Calculated properties

At the HSE06 level, the Oᵢ defect in InGaZnO₄ in P2/m (Ga and Zn ordered in rows, charge +1, spin 1/2, about Cs symmetry, nucleus: In with 6 O at 2.14 to 2.26 Å, 5.71 Å from the atom with the most spin, mean of 2 alike) (remark: the state is in doubt) shows an e²Qq/h of ¹¹⁵In of 198 MHz, an asymmetry parameter of the electric-field-gradient (EFG) tensor of 0.56 and a Voronoi spin population of the atom of 0.000 electrons.

According to PBEsol on HSE06 geometries, the Si_{In}–Oᵢ pair in bixbyite In₂O₃ (charge +2, spin 1/2, on the In site with 6 O at a mean 2.19 Å, about C1 symmetry, nucleus: In with 6 O at 2.11 to 2.21 Å, 4.47 Å from the atom with the most spin) has an e²Qq/h of ¹¹⁵In of 133 MHz and a Voronoi spin population of the atom of 0.002 electrons.